{"compound": "HfTiN2", "space_group": "R-3m, no. 166", "system": "Se_N center, substituted fraction x = 1/14", "method": "r2SCAN", "remark": "doubtful", "ΔE_sub [eV]": 4.58}
{"compound": "SrMgPt2Zn", "space_group": "I-4m2, no. 119", "system": "Y_Sr center, substituted fraction x = 1/5", "method": "MS-B86bl", "remark": "doubtful: it includes the strain energy of another functional's geometry", "ΔE_sub [eV]": -0.70}
{"compound": "BaAu6Si8", "space_group": "R-3, no. 148", "system": "Ge_Si center (6-fold site), substituted fraction x = 1/16", "method": "r2SCAN", "ΔE_sub [eV]": 0.18}
{"compound": "Pd3Ni3GeSi2", "space_group": "P31m, no. 157", "system": "Ga_Si center, substituted fraction x = 1/6", "method": "vdW-DF", "remark": "doubtful: it includes the strain energy of another functional's geometry", "ΔE_sub [eV]": 0.15}
{"compound": "Pb2CdSeTe2", "space_group": "P-3m1, no. 164", "system": "Sb_Te center, substituted fraction x = 1/8", "method": "SevenNet-0 (machine-learned potential)", "ΔE_sub [eV]": 0.81}
{"compound": "La4Zn3Si5", "space_group": "P-6m2, no. 187", "system": "Cu_Zn center (site 1 of 2), substituted fraction x = 1/9", "method": "PBEsol", "ΔE_sub [eV]": 0.17}
{"compound": "A15 V3Co", "system": "Zn_V center, substituted fraction x = 1/24", "method": "HSE06", "ΔE_sub [eV]": 0.99}
{"compound": "Sr2Pt4GaAl3", "space_group": "C222, no. 21", "system": "La_Sr center, substituted fraction x = 1/6", "method": "MS0", "remark": "doubtful: it includes the strain energy of another functional's geometry", "ΔE_sub [eV]": -0.78}
{"compound": "Ta2CS2", "system": "vanadium substitutional on Ta in a sheet, substituted fraction x = 1/14", "method": "r2SCAN+D3(BJ)-ATM", "ΔE_sub [eV]": 0.59}
{"compound": "Pd5InGe", "space_group": "P4/mmm", "system": "Li substituting for Pd (12-fold site), 1 in 20", "method": "HSE06", "ΔE_sub [eV]": -0.30}
{"compound": "MgLa3Pt2AuIn2", "space_group": "Amm2, no. 38", "system": "Ge_In center, substituted fraction x = 1/8", "method": "r2SCAN+D3(BJ)-ATM", "remark": "doubtful: it includes the strain energy of another functional's geometry", "ΔE_sub [eV]": 0.13}
{"compound": "CsKO2", "space_group": "C2/c, no. 15", "system": "Ca_K center, substituted fraction x = 1/8", "method": "r2SCAN", "ΔE_sub [eV]": -0.52}
{"compound": "Ta2W4Mo", "space_group": "R-3m", "system": "Re substituting for W (next to 3 Mo, 4 Ta and 7 W), 1 in 16", "method": "r2SCAN+rVV10", "remark": "doubtful: it includes the strain energy of another functional's geometry", "ΔE_sub [eV]": -0.48}
{"compound": "NiAuSnSb", "space_group": "P3m1", "system": "Cd substituting for Sn, 1 in 9", "method": "HSE06", "remark": "doubtful", "ΔE_sub [eV]": 0.13}
{"compound": "hexagonal GaTe", "space_group": "P63/mmc, no. 194", "system": "Na_Te center, substituted fraction x = 1/16", "method": "HSE06+D3(BJ)", "remark": "doubtful: it includes the strain energy of another functional's geometry", "ΔE_sub [eV]": 1.78}
{"compound": "Sn3Si5C6Ge2", "space_group": "P1", "system": "Sb substituting for Si (site 5 of 5), 1 in 10", "method": "r2SCAN+SOC", "remark": "doubtful: it includes the strain energy of another functional's geometry", "ΔE_sub [eV]": 1.09}